| Formula | Case | Method | Remark | Fermi-level density of states of cation layer 7 [per eV per cation] | Fermi-level density of states of cation layer 8 [per eV per cation] |
|---|---|---|---|---|---|
| short-circuited Mo(110)/Hf0.5Zr0.5O2(001)/Mo(110) capacitor with a polar Pca2_1 film | 8 cation planes thick, ordered alloy, bcc Mo strained to fit the film, abrupt single-domain model, polarization counted from cubic fluorite, polarized from bottom to top, with one O vacancy between cation planes 4 and 5 from the bottom, on a site that is threefold in the bulk, one per 79 Å², neutral cell, planes counted from the interface that the polarization points away from | r²SCAN+rVV10 | not checked against measurements | 0.0087 | 0.16 |